Crystal  Symmetry  Theory  Magnetic moment [μB per atom]
K2LiGdCl6  Fm-3m  PBE+U  0.70